[SevenNet-l3i5+D3(BJ) (machine-learned potential)] YSc₃AlN₅ (Imm2) (remark: doubtful: the cell and its end members may not have kept one structure): excess enthalpy over a mechanical mixture of Immm YSc₄N₅ and Immm YAl₄N₅ = 44.08 meV/atom